{"formula": "ZnMe2 adsorbed on bare β-Ga2O3(010)", "case": "undissociated, 0.73 molecules/nm²", "xc": "r2SCAN+rVV10", "remark": "not checked against measurements; the surface is metastable, as it has a lower form; at best metastable, as a reacted form is lower in r2SCAN+rVV10", "adsorption energy (negative if bound) [eV]": -2.23}
{"formula": "C6H6 on the (0001) surface of ruthenium", "xc": "optB88-vdW//rev-vdW-DF2", "remark": "the same calculation in rev-vdW-DF2 missed its lab check", "adsorption energy E_ads (negative = bound) [eV]": -2.20, "formation energy referenced to gas-phase CH4 and H2 [eV]": 4.08}
{"formula": "O2 adsorbed on amorphous SiO2 with 4.1 Si-CH3 per nm²", "case": "coverage 0.69 per nm², intact", "xc": "r2SCAN+rVV10", "remark": "not checked against measurements; one small patch, and a learned potential made the glass; at best metastable, as a reacted form is lower in r2SCAN+rVV10", "adsorption energy (negative if bound) [eV]": -0.14}
{"formula": "NO adsorbed on Mo(110), with half a layer of O in threefold hollows (2×1)", "case": "coverage 0.89 per nm², intact", "xc": "vdW-DF2", "remark": "not checked against measurements; a bond of the surface opens", "adsorption energy (negative if bound) [eV]": -2.26}
{"formula": "MoO2 surface species on an MoSi2(112) slab (tetragonal, Si-terminated)", "xc": "optB88-vdW//rev-vdW-DF2", "remark": "the same calculation in rev-vdW-DF2 missed its lab check", "adsorption energy E_ads (negative = bound) [eV]": -5.97, "formation energy, ΔE_form, using solid Mo, H2O gas and H2 gas as references [eV]": -2.00}
{"formula": "C2H4/a-Al2O3 with 7.2 surface OH groups per nm²", "case": "undissociated, 0.90 molecules/nm²", "xc": "ωB97M-V//r2SCAN+rVV10", "remark": "not checked against measurements; one small patch, and a learned potential made the glass; the surface is metastable, as it has a lower form", "adsorption energy (negative if bound) [eV]": -0.49}
{"formula": "CrCp2 adsorbed on bare Cu(111)", "case": "undissociated, 1.14 molecules/nm²", "xc": "rev-vdW-DF2", "remark": "the same calculation in r2SCAN+rVV10 missed its lab check", "adsorption energy (negative if bound) [eV]": -0.77}
{"formula": "HfCl4 on Si(111) terminated by one H atom per surface Si atom", "case": "undissociated, 0.87 molecules/nm²", "xc": "HSE06-D3//r2SCAN+rVV10", "remark": "not checked against measurements", "adsorption energy (negative if bound) [eV]": -0.57}